formula, space group, case, method, remark, substitution energy [eV]
InF3, R-3c, "Sn substituting for In, 1 in 8", GGA-PBEsol, doubtful: it includes the strain energy of another functional's geometry, 1.2
PtPdSi, C2/m, "indium dopant on a palladium site (InPd), site fraction 1/8", LAK, doubtful: it includes the strain energy of another functional's geometry, 2.0
hexagonal Na₃Sb, -, "strontium dopant on a sodium site (SrNa) (11-fold site), site fraction 1/18", GGA-PBE, doubtful: it includes the strain energy of another functional's geometry, 0.0
CdI2-type IrTe₂, -, "antimony dopant on a tellurium site (SbTe), site fraction 1/18", PET-OMAD-S (machine-learned potential), doubtful: it includes the strain energy of another functional's geometry, 0.2
Ga3BAs4, P-43m, "C substituting for As, 1 in 16", GGA-PBE, doubtful, 2.0
ordered AlP₀.₅As₀.₅, R3m, "selenium dopant on a phosphorus site (SeP), site fraction 1/7", MS2, doubtful: it includes the strain energy of another functional's geometry, 0.9
Hf2SnTe6, P-3m1, "In substituting for Sn, 1 in 4", PBE+D3(BJ), -, 0.0
GaAlNP, Pm, "carbon dopant on a nitrogen site (CN) (next to 3 Al and 1 Ga), site fraction 1/8", GGA-PBEsol, -, 2.1
InB₃P₂Sb₂, R3m, "magnesium dopant on an indium site (MgIn), site fraction 1/4", r²SCAN, doubtful, -0.9
antifluorite Mg₂Si, -, "silver dopant on a magnesium site (AgMg), site fraction 1/32", r²SCAN, doubtful, 0.8
Ge-I, -, "phosphorus substitutional (PGe), site fraction 1/32", GGA-PBE, -, 0.5
MoCrC₂, P6₃/mmc, "vanadium dopant on a molybdenum site, site fraction 1/8", GGA-PBEsol, -, -0.4
Mg2SnSe3, Immm, "Ga substituting for Sn, 1 in 5", SCAN, doubtful: it includes the strain energy of another functional's geometry, 0.0
In₂GaAl₂N₅, R3m, "lead dopant on an indium site (PbIn) (site 2 of 2), site fraction 1/6", GGA-PBEsol, -, 2.4
Hf₂TiCN₂, P3m1, "selenium dopant on a carbon site (SeC), site fraction 1/4", r²SCAN, doubtful, 2.4
ordered CdSe₀.₅Te₀.₅, R3m, "arsenic dopant on a tellurium site (AsTe), site fraction 1/7", PBE+D3(BJ), doubtful: it includes the strain energy of another functional's geometry, 1.3
AsSbSe₃, Pnma, "silicon dopant on an antimony site (SiSb), site fraction 1/8", optB86b-vdW, doubtful: it includes the strain energy of another functional's geometry, 0.8
CdMnSe₂, Cm, "sulfur dopant on a selenium site (SSe) (next to 3 Cd and 1 Mn), site fraction 1/16", PET-OMat-S (machine-learned potential), -, -0.1
cubic SrTiO3, Pm-3m, "S substituting for O, 1 in 24", GGA-PBE, doubtful: it includes the strain energy of another functional's geometry, 4.4
Y3In2Al2GaN8, Cm, "Ca substituting for Y (site 3 of 3), 1 in 6", GGA-PBEsol, -, 2.2
InGa3Se2S2, P3m1, "Al substituting for In, 1 in 4", LDA, doubtful: it includes the strain energy of another functional's geometry, -1.0
zinc-blende GaBi, -, "tin dopant on a bismuth site (SnBi), site fraction 1/16", PET-OMAD-S (machine-learned potential), -, 0.1
ordered Hf₀.₅Ti₀.₅Si, Pmn2₁, "arsenic dopant on a silicon site (AsSi) (next to 3 Hf, 2 Si and 4 Ti), site fraction 1/16", r²SCAN, -, 0.3
Si₆CGe₅, P3m1, "aluminum dopant on a silicon site (AlSi) (site 6 of 6), site fraction 1/18", SevenNet-l3i5 (machine-learned potential), -, 0.2